Calculated properties

Pb3CdSSe3 (space group P4mm), -0.5% biaxial strain in the (001) plane | WC | elastic strain energy 0.642 meV per atom | mean in-plane stress σ∥ (positive = tensile) -0.757 GPa
rutile F2Mg (space group P4_2/mnm, #136), biaxially strained by +3% in the (110) plane, cell otherwise fixed | DFT-LDA | elastic strain energy 16.11 meV per atom | mean in-plane stress σ∥ (positive = tensile) 7.332 GPa
MgCdZn2O4 (space group R3m), +3% biaxial strain in the (11-20) plane, other dimensions held | DFT (PBEsol) | elastic strain energy 19.16 meV per atom | mean in-plane stress σ∥ (positive = tensile) 7.761 GPa
Cu2ZnO4 (copper zinc oxide) (space group I4_1/a, #88), biaxially strained by +2.4% in the (001) plane, cell otherwise fixed | DFT (PBEsol) | elastic strain energy 10.29 meV per atom | mean in-plane stress σ∥ (positive = tensile) 7.191 GPa
LaZnSi2 (space group P21/m), +1.5% uniaxial strain along [100] | PET-OMat-S (machine-learned potential) | elastic strain energy 1.248 meV per atom | σ_uniaxial (tensile > 0) 1.214 GPa
ZrTe5 (space group Cmcm), +2.25% shear strain between [001] and [010] | MACE-MPA-0+D3(BJ) (machine-learned potential) | elastic strain energy 0.121 meV per atom | shear stress 0.062 GPa
Ca2CdPSb (space group Cmc21), -0.5% uniaxial strain along [100] | PET-OMat-S+D3(BJ) (machine-learned potential) | elastic strain energy 0.155 meV per atom | σ_uniaxial (tensile > 0) -0.369 GPa
Pb4SnS5 (lead tin sulfide) (space group R-3m, #166), under +2.25% shear between [11-20] and [1-100] | PET-OMAD-S (machine-learned potential) | elastic strain energy 1.184 meV per atom | shear stress 0.660 GPa
ZrTiO4 (space group P-421m), +2% uniaxial strain along [001], other dimensions held | PET-OMat-S (machine-learned potential) | elastic strain energy 6.210 meV per atom | σ_uniaxial (tensile > 0) 8.197 GPa
Rh8Ge (rhodium germanide) (space group I4/mmm, #139), -3% (110) biaxial strain | r2SCAN meta-GGA (remark: doubtful) | elastic strain energy 23.08 meV per atom
Zr5BSn3 (space group P63/mcm), +1% uniaxial strain along [1-100], other dimensions held | PET-OMat-S (machine-learned potential) | elastic strain energy 1.327 meV per atom | σ_uniaxial (tensile > 0) 2.060 GPa
MnNi10 intermetallic (space group C2/m, #12), uniaxial strain ∥ [010]: +3.6% | SevenNet-0 (machine-learned potential) | elastic strain energy 6.103 meV per atom | σ_uniaxial (tensile > 0) 5.173 GPa